First-principles data

r2SCAN run on CaEu(OH)2Cl2 (P3m1) finished: magnetisation = 0.60 T
HSE06 run on SbOF (#14) finished: calculated band gap = 4.40 eV
r2SCAN+U run on Na2FeO4 (#63) finished: energy of formation = -1.31 eV per atom [lab value: Na2FeO4 (phase not stated): formation enthalpy = -251 kcal/mol]
r2SCAN run on RbFeCrS3 (#11) finished: magnetisation = 0.088 T, spin polarisation at Fermi level = -100 %
r2SCAN run on CrNiRu (P21/m) finished: resistivity times mean free path along worst axis = 20.7 ×10⁻¹⁶ Ω m²
r2SCAN run on CaIr4Si3 (#123), 193Ir Mössbauer spectrum finished: isomer shift against Ir metal (Ir) = -0.17 mm/s
r2SCAN run on LaPdAuZn (#160) finished: width of hyperbolic range = 0.00 eV, mean interband ε2 from 800 to 2500 nm = 33
r2SCAN+rVV10 run on BaCaBr4 (#13) finished: mean electron mass = 0.46 electron masses
r2SCAN run on HfTiNb (C2/m) finished: mean Bader basin volume (Hf) = 19.3 Å³, mean Bader basin volume (Ti) = 14.2 Å³, mean Bader basin volume (Nb) = 24.3 Å³
r2SCAN run on CaNbSbO6 (#163) finished: energy above hull = 68 meV/atom, cohesive energy = 5.65 eV/atom, density = 4.83 g/cm³, formation energy with spin-orbit coupling = -2.526 eV/atom
r2SCAN run on LaMn4P12 (#204) finished: mean Bader basin volume (La) = 18.6 Å³, mean Bader basin volume (Mn) = 10.1 Å³, mean Bader basin volume (P) = 16.2 Å³
r2SCAN+U run on SrV2(P2O7)2 (#2) finished: electron mass (at 42° from the normal to the ab plane) = 12 m_e, electron mass (at 20° from the normal to the bc plane) = 21 m_e
r2SCAN run on La2MgGe (#123) finished: nearest neighbours (La–La) = 3.06 Å, nearest neighbours (La–Ge) = 3.23 Å, nearest neighbours (La–Mg) = 3.48 Å
r2SCAN run on Sr4TlSn3 (#25) finished: energy of formation = -0.74 eV per atom
r2SCAN run on K3MnH5 (#140) finished: mean Bader charge (K) = 0.80 e, mean Bader charge (Mn) = 0.97 e, mean Bader charge (H) = -0.67 e
r2SCAN run on Sc6CoTe2 (#189) finished: mean Bader basin volume (Sc) = 14.4 Å³, mean Bader basin volume (Co) = 34.7 Å³, mean Bader basin volume (Te) = 37.2 Å³
r2SCAN+U+rVV10 run on TlGeVBr6 (#149) finished: nearest neighbours (V–Br) = 2.56 Å, nearest neighbours (Ge–Br) = 2.76 Å, nearest neighbours (Tl–Br) = 3.23 Å
r2SCAN+rVV10 run on C11H17FN8O3 (P-1) finished: calculated band gap = 3.10 eV
r2SCAN+rVV10 run on Rb2Er2PaS6 (#12) finished: energy of formation = -2.10 eV per atom
HSE06 run on CeAg2ZnF8 (#2) finished: calculated band gap = 1.90 eV
r2SCAN run on Y4CoAl (#15) finished: energy of formation = -0.15 eV per atom
r2SCAN run on LaRhCuSi2 (#119) finished: field gradient Vzz (Cu) = 1.34 ×10²¹ V/m², field gradient's asymmetry (Cu) = 0.00, quadrupole coupling size (Cu) = 7.13 MHz, highest NQR line (Cu) = 3.56 MHz, field gradient Vzz (Si) = 2.42 ×10²¹ V/m², field gradient's asymmetry (Si) = 0.75
r2SCAN run on Ca2Pd3AuAs4 (#115) finished: energy of formation = -0.71 eV per atom
r2SCAN run on Ca2MnWN4 (#31) finished: energy above hull = 21 meV/atom, cohesive energy = 5.35 eV/atom, density = 5.10 g/cm³, formation energy with spin-orbit coupling = -1.031 eV/atom
r2SCAN+U+rVV10 run on CsZnCrCl6 (#149) finished: largest spin moment within a sphere = 2.74 μB
r2SCAN run on Hf2ZrP (#63) finished: mean interband ε2 from 800 to 2500 nm = 27
r2SCAN run on NbVW4Mo2 (#115) finished: mean Bader charge (Nb) = 0.79 e, mean Bader charge (V) = 0.84 e, mean Bader charge (W) = -0.36 e, mean Bader charge (Mo) = -0.09 e
r2SCAN+rVV10 run on TlLaCdCl6 (#163) finished: energy above hull = 98 meV/atom, cohesive energy = 3.70 eV/atom, density = 3.89 g/cm³, formation energy with spin-orbit coupling = -1.923 eV/atom
r2SCAN run on BaNb(BO3)2 (#148) finished: hole mass (in the ab plane) = 3.5 m_e
r2SCAN run on Ba2Mg3Pt2 (C2/m) finished: absorption of a small sphere in water (400 to 700 nm) = 25 μm²/μm³, absorption of a small sphere in water (700 to 1350 nm) = 6.3 μm²/μm³
r2SCAN+rVV10 shifted to the HSE06 gap run on RaCuCmS3 (#63) finished: refractive index at long wavelengths = 2.47, electronic permittivity = 6.10, refractive index at 589 nm = 2.63, birefringence at long wavelengths = 0.108, birefringence at 589 nm = 0.137, onset of direct absorption at 1 per μm = 2.82 eV
r2SCAN+U run on SrNiP2O7 (#14) finished: mean spins with what they induce (Ni) = 2 μB